Simulation summary

amorphous Zr57Cu43
functional: r2SCAN
remark: a learned potential made the glass
density (d): 7.221 g/cm³
average atomic coordination: 12.1
bond length (mean): 2.954 Å
formation energy E_f: -0.0295 eV per atom

non-crystalline In19.2Sn8.6W6.5O65.6
functional: r2SCAN+rVV10
remark: a learned potential made the glass
density (d): 6.789 g/cm³
modulus of elasticity: 94.6 GPa
mean cationic coordination number ⟨CN⟩: 5.66
bond length (mean): 2.083 Å
formation energy E_f: -1.89 eV per atom

non-crystalline GeAsTeSe (atomic ratio Ge:As:Te:Se = 25:17:14:44)
functional: r2SCAN
remark: a learned potential made the glass
dielectric constant κ (static): 12.2

amorphous Mo70Al18W12
functional: r2SCAN
remark: a learned potential made the glass
density (d): 9.847 g/cm³
average atomic coordination: 12.8
bond length (mean): 2.859 Å
formation energy E_f: 0.187 eV per atom

amorphous Sb0.45Te0.4Si0.15
functional: r2SCAN with HSE06's shift
remark: a learned potential made the glass
refractive index at 1550 nm: 4.868

non-crystalline GeSiTeSe (atomic ratio Ge:Si:Te:Se = 50:14:15:21)
functional: r2SCAN
remark: a learned potential made the glass
dielectric constant κ (static): 18.7

non-crystalline Si23.6Mg7.1Ge5O64.3
functional: r2SCAN
remark: a learned potential made the glass
dielectric constant κ (static): 4.86

non-crystalline GeSbTeSe (atomic ratio Ge:Sb:Te:Se = 10:48:27:15)
functional: r2SCAN with HSE06's shift
remark: a learned potential made the glass
refractive index at 1550 nm: 5.014

non-crystalline La32.7Zr8.3Al2.6O30.5N26
functional: r2SCAN+rVV10
remark: a learned potential made the glass
density (d): 5.917 g/cm³
modulus of elasticity: 80.4 GPa
mean cationic coordination number ⟨CN⟩: 5.63
bond length (mean): 2.402 Å
formation energy E_f: -2.61 eV per atom

amorphous Co44Ni33B23
functional: r2SCAN
remark: a learned potential made the glass
density (d): 8.253 g/cm³
average atomic coordination: 11.8
bond length (mean): 2.376 Å
formation energy E_f: 0.000749 eV per atom

non-crystalline Si21.7Mg7.7Y6.2Ti3.1O50.9N10.4
functional: a learned potential
mass per unit volume: 3.158 g/cm³
number density (ρ_N): 77.49 atoms/nm³
mean cationic coordination number: 4.652

non-crystalline AsSbSe (atomic ratio As:Sb:Se = 24:11.5:64.5)
functional: r2SCAN+D3
remark: a learned potential made the glass
energy of formation: -0.0535 eV per atom

amorphous Sn76Ge24 oxide
functional: r2SCAN with HSE06's shift
remark: a learned potential made the glass
theoretical optical band gap E_g from the Tauc plot: 2.42 eV
refractive index at 633 nm: 2.002

non-crystalline Al20.6Hf16.2O63.2
functional: r2SCAN with HSE06's shift
remark: a learned potential made the glass
theoretical optical band gap E_g from the Tauc plot: 5.82 eV
refractive index at 633 nm: 1.896

non-crystalline Hf27.7Zr5.7O66.7
functional: r2SCAN
remark: a learned potential made the glass
dielectric constant κ (static): 19.5

non-crystalline Zn17.6Si9.2Sn8.8In4.4O60.1
functional: r2SCAN+rVV10
remark: a learned potential made the glass
density (d): 5.253 g/cm³
modulus of elasticity: 95.5 GPa
mean cationic coordination number ⟨CN⟩: 4.72
bond length (mean): 1.962 Å
formation energy E_f: -2.02 eV per atom

non-crystalline GeAsTeSe (atomic ratio Ge:As:Te:Se = 13:42:25:20)
functional: r2SCAN with HSE06's shift
remark: a learned potential made the glass; this method failed a lab check: Tauc gap, between like materials
theoretical optical band gap E_g from the Tauc plot: 0.945 eV

amorphous Hf31Y29La26Si14 oxynitride with 19% N
functional: r2SCAN+rVV10
remark: a learned potential made the glass
density (d): 6.493 g/cm³
modulus of elasticity: 99.0 GPa
mean cationic coordination number ⟨CN⟩: 5.90
bond length (mean): 2.251 Å
formation energy E_f: -3.25 eV per atom

a-FeNiP (atomic ratio Fe:Ni:P = 78:10:12)
functional: r2SCAN
remark: a learned potential made the glass
density (d): 7.426 g/cm³
average atomic coordination: 12.4
bond length (mean): 2.568 Å
formation energy E_f: -0.0334 eV per atom

amorphous Nb43Zr41Al9Ta7 oxide
functional: r2SCAN with HSE06's shift
remark: a learned potential made the glass
theoretical optical band gap E_g from the Tauc plot: 4.35 eV
refractive index at 633 nm: 2.157

non-crystalline Si33Al6.3O31.6N29.2
functional: r2SCAN+rVV10
remark: a learned potential made the glass
density (d): 2.856 g/cm³
modulus of elasticity: 173 GPa
mean cationic coordination number ⟨CN⟩: 4.04
bond length (mean): 1.715 Å
formation energy E_f: -1.98 eV per atom

non-crystalline Hf18.4Mg10.3Zr8.1O63.2
functional: r2SCAN+rVV10
remark: a learned potential made the glass
density (d): 7.203 g/cm³
modulus of elasticity: 140 GPa
mean cationic coordination number ⟨CN⟩: 5.98
bond length (mean): 2.091 Å
formation energy E_f: -3.53 eV per atom

non-crystalline C:H (63 at.% C and 37 at.% H, 2.236 g/cm3)
functional: r2SCAN+rVV10
remark: a learned potential made the glass
modulus of elasticity: 265 GPa
average atomic coordination: 3.52
bond length (mean): 1.493 Å
formation energy E_f: 0.217 eV per atom
hydrostatic pressure: 15 GPa

non-crystalline GaGeSiSe (atomic ratio Ga:Ge:Si:Se = 28:8:20:44)
functional: r2SCAN with HSE06's shift
remark: a learned potential made the glass; this method failed a lab check: Tauc gap, between like materials
theoretical optical band gap E_g from the Tauc plot: 1.42 eV

non-crystalline Si19.9Zr8.5Al7.1O58N6.4
functional: r2SCAN
remark: a learned potential made the glass
dielectric constant κ (static): 7.76

non-crystalline Si23.3Ca5.5P5.5O65.8
functional: r2SCAN with HSE06's shift
remark: a learned potential made the glass
theoretical optical band gap E_g from the Tauc plot: 7.14 eV
refractive index at 633 nm: 1.490

non-crystalline Hf22.2La7.9Zr5.7O57.1N7.1
functional: r2SCAN
remark: a learned potential made the glass
dielectric constant κ (static): 23.3

a-FeB (atomic ratio Fe:B = 77:23)
functional: r2SCAN
remark: a learned potential made the glass
density (d): 7.304 g/cm³
average atomic coordination: 12.1
bond length (mean): 2.453 Å
formation energy E_f: 0.0160 eV per atom

non-crystalline Zn33.3Hf6.2Sn4.9O55.6
functional: r2SCAN
remark: a learned potential made the glass
dielectric constant κ (static): 16.4

non-crystalline SiN:H (61 at.% Si, 25 at.% N and 14 at.% H, 2.332 g/cm3)
functional: r2SCAN
remark: a learned potential made the glass
dielectric constant κ (static): 12.9

non-crystalline GeSbS (atomic ratio Ge:Sb:S = 14:20:66)
functional: r2SCAN with HSE06's shift
remark: a learned potential made the glass
refractive index at 1550 nm: 2.394

non-crystalline Hf16.7Ti7.8Zr5.4Sc4.1O66
functional: r2SCAN+rVV10
remark: a learned potential made the glass
density (d): 6.987 g/cm³
modulus of elasticity: 139 GPa
mean cationic coordination number ⟨CN⟩: 6.18
bond length (mean): 2.073 Å
formation energy E_f: -3.62 eV per atom